Crystal & Symmetry & Case & experiment & Theory & Remark & Result \\
\hline
Hg3ZnSe4 & I-42m & (100) surface, 9.0 Å film & - & HSE06 & - & computed Eg^dir 1.618 eV \\
intermetallic Pd3Ni4 (11-20) & R3m & 5.2 Å film & - & GGA-PBEsol & - & computed bandgap energy 0.00 eV \\
ordered HgS0.5Se0.25Te0.25 & I-42m & neutral missing Te atom, 32-atom cell & - & evGW@r2SCAN & doubtful & computed largest energy gap near the Fermi level 0.480 eV; computed energy of the lowest unoccupied state relative to the highest occupied state 0.480 eV \\
SbAsP6 & R3 & - & - & HSE06 & - & ρ_calc 3.682 g/cc; average nearest-neighbor distance ⟨dNN⟩ 2.279 Å; cell length a 8.147 Å; c 9.004 Å; average distance between As and its 3 nearest neighbours 2.377 Å; average distance between Sb and its 3 nearest neighbours 2.575 Å \\
gallium aluminum arsenide (GaAl2As3) & P6_3mc & - & - & PBEsol+D3(BJ) & - & computed Eg^dir 1.010 eV \\
Sr5Ta4O15 & P-3m1 & - & band gap 4.75 eV (hexagonal, powder) & r²SCAN & - & computed bandgap energy 3.48 eV \\
Zn3SbI3 & Pm & neutral missing I atom (site 3 of 3), 28-atom cell, from the pure elements & - & r²SCAN & - & formation enthalpy 3.65 eV \\
iridium bismuth antimonide (IrBiSb) & P-1 & neutral antisite Sb on the Bi sublattice, 36-atom cell & - & ωB97X & - & computed largest energy gap near the Fermi level 4.614 eV; computed energy of the lowest unoccupied state relative to the highest occupied state 4.614 eV \\
La2AlSi & Pmc21 & neutral Al-on-La antisite (7-fold site), 32-atom cell, from the pure elements & - & GGA-PBEsol & - & formation enthalpy 1.91 eV \\
intermetallic Ti2NbPd (110) & P4/mmm & 9.0 Å film & - & r²SCAN & - & density of electronic states g(E) within roughly 0.2 eV on either side of the Fermi level 1.265 states/eV per atom \\
MgCdSSe & P3m1 & As substituting for S (next to 3 Cd and 1 Mg), 1 in 8 & - & PET-OMat-S (machine-learned potential) & - & substitutional energy 2.12 eV \\
SnGe5Si8 & R3m & neutral antisite Sn on the Ge sublattice (site 1 of 5), 42-atom cell, from the pure elements & - & HSE06 & doubtful: it includes the strain energy of another functional's geometry & formation enthalpy 0.46 eV \\
Ba2SiTe4 & Ama2 & - & - & TASK & - & computed bandgap energy 2.39 eV \\
CsKNa2Se2 & P4mm & - & - & optB88-vdW & - & effective mass of electrons 0.25 m_e \\
α-As2Te3 & - & Pb substitutional on Te (site 3 of 3), 1 in 18 & - & r2SCAN+rVV10 & - & cell length a 14.59 Å; unit-cell parameter b 4.045 Å; c 10.07 Å; average nearest-neighbor distance at the 3-coordinate dopant site 3.024 Å; relative variation of the volume per atom 1.171 % \\
Zr10In3Bi3 & P-62m & neutral Zr vacancy (8-fold site), 32-atom cell & - & GGA-PBEsol & - & density of electronic states g(E) within roughly 0.4 eV on either side of the Fermi level 0.769 states/eV per atom \\
Sn3Ge8Si & Cm & neutral missing Ge atom (site 8 of 8), 36-atom cell, from the pure elements & - & LDA & - & formation enthalpy 1.43 eV \\
hafnium ruthenium cobalt boride (HfRuCo2B) & P2/m & Ag substitutional on Ru, 1 in 6 & - & vdW-DF2 & - & density of electronic states g(E) within roughly 0.4 eV on either side of the Fermi level 0.487 states/eV per atom; DOS spin polarization near EF -16.82 %; total magnetic moment per cell 2.797 μ_B; largest on-site spin moment 0.340 μ_B \\
magnesium vanadium bromide (Mg2VBr6) & C2/m & free-standing 2D crystal, 2 layers & - & HSE06+D3(BJ) & - & E_vac − E_VBM 6.50 eV \\
intermetallic ScAg4 (110) & I4/m & 4.6 Å film & - & GGA-PBEsol & - & specific surface energy 1.36 J m⁻² \\
Rb2CaSn2Se4 & C2/m & (010) surface, 6.2 Å film & - & HSE06 & doubtful: the cell's symmetry or starting geometry may have kept it from a lower structure & computed Eg^dir 2.324 eV \\
CoFeSc4Si2Ge2 & Cm & - & - & GGA-PBEsol & - & longitudinal wave speed cL in a polycrystal 6.670 km s⁻¹; transverse wave speed cT in a polycrystalline solid 3.909 km s⁻¹; θD from elastic constants 511.4 K \\
CsCl-type LaAg & Pm-3m & Pd substituting for Ag, 1 in 16 & - & r2SCAN+SOC & - & density of electronic states g(E) within roughly 0.4 eV on either side of the Fermi level 0.954 states/eV per atom \\
ordered PtS0.5SeTe0.5 & Pm & neutral missing Se atom (site 1 of 4), 24-atom cell & - & r2SCAN+D3(BJ) & - & density of electronic states g(E) within roughly 0.4 eV on either side of the Fermi level 0.296 states/eV per atom \\
barium silver vanadium telluride (BaAgVTe3) & P2_1/m & - & - & PET-OMat-S (machine-learned potential) & - & min. optical phonon freq. at Γ (imag. as negative) 35.91 1/cm \\
intermetallic W8Mo (110) & I4/mmm & 20.0 Å film & - & r²SCAN & - & E_vac − EF 4.86 eV \\
intermetallic CeRuSn (001) & C2/m & 19.2 Å film & - & r2SCAN+SOC & doubtful: it includes the strain energy of another functional's geometry & specific surface energy 1.22 J m⁻² \\
zirconium titanium carbide (Zr2Ti2C3) & C2/m & (010) surface, 4.8 Å film & - & HSE06 & - & computed bandgap energy 0.00 eV \\
titanium sulfide (TiS2) & I4_1/amd & Bi substitutional on Ti, 1 in 8 & - & GGA-PBEsol & - & computed energy of the lowest unoccupied state relative to the highest occupied state 0.000 eV \\
intermetallic TiMnRh2 (110) & P4/mmm & 6.5 Å film & - & PBEsol+SOC & - & specific surface energy 2.10 J m⁻² \\
intermetallic La3CoSn & Pm-3m & - & - & MS-PBEl & - & density of electronic states g(E) within roughly 0.4 eV on either side of the Fermi level 0.653 states/eV per atom \\
LaCaAsSe (11-20) & R3m & 6.4 Å film & - & r²SCAN & - & E_vac − E_VBM 3.56 eV \\